Simulation summary

According to r2SCAN+rVV10//rev-vdW-DF2, AlClI₃(ads) → AlClI₂(ads) + I(ads) on Al/Cu-terminated θ-CuAl₂(101) (remark: the same calculation in rev-vdW-DF2 missed its lab check) has an E_TS − E_IS, with the adsorbed reactant as initial state of 0.13 eV.
According to optB88-vdW//rev-vdW-DF2, the reaction SiH3CH3* → SiH2CH3* + H* on Si-terminated MnP-type RhSi(011) (axes b < a < c) precovered with 4.4 PF3 per nm² (slab cell with a surface area of 1.58 nm²) (remark: the same calculation in rev-vdW-DF2 missed its lab check on clean surfaces' barriers) has an E_TS − E_IS, with the adsorbed reactant as initial state of 0.24 eV and a reverse barrier height, E_b,rev, from products at infinite separation on the surface of 0.56 eV.
According to optB88-vdW//rev-vdW-DF2, the reaction Ti(cyclo[CCHCHCHCH])Cl3* → TiCl3* + cyclo[CCHCHCHCH]* on Si-terminated C49-TiSi2(021) (axes a < c < b) (remark: the same calculation in rev-vdW-DF2 missed its lab check; the saddle has no imaginary mode on a rigid slab; a much lower path may exist; DFT didn't follow the whole path) has an E_TS − E_IS, with the adsorbed reactant as initial state of 1.18 eV.
According to optB88-vdW//rev-vdW-DF2, decomposition of Al(Me-amd)* to Al* and Me-amd* on cobalt (0001) (Me-amd: N,N'-dimethylacetamidinate) (remark: the same calculation in rev-vdW-DF2 missed its lab check) has an E_TS − E_IS, with the adsorbed reactant as initial state of 1.06 eV.